| Compound | Functional | Result |
|---|---|---|
| Nb4N5(100)/Ru(10-10) interface | r2SCAN+rVV10 | ideal work of separation 3.44 J m-2; minimum atom–atom distance between film and substrate 2.01 Å; CPD -1.67 eV |
| InxAl1−xAs (x = 0.75)/InAs1−xPx (x = 0.3125) on InAs0.6875P0.3125(001) | HSE06 + spin-orbit coupling | CBM of InAs0.6875P0.3125 relative to In0.75Al0.25As -0.184 eV; VBM of In0.75Al0.25As relative to InAs0.6875P0.3125 0.005 eV; calculated band gap of In0.75Al0.25As 0.784 eV; calculated band gap of InAs0.6875P0.3125 0.605 eV |
| Ag2SeO4(001)/Na3OCl(100) interface | r2SCAN+rVV10 | ideal work of separation 1.18 J m-2; minimum atom–atom distance between film and substrate 1.84 Å; interface dipole Δ 1.22 eV |
| BiScO3/PbHfO3 on PbHfO3(001) | a dielectric-dependent hybrid + spin-orbit coupling | VBM of BiScO3 relative to PbHfO3 -0.185 eV; calculated band gap of BiScO3 3.428 eV; calculated band gap of PbHfO3 3.484 eV |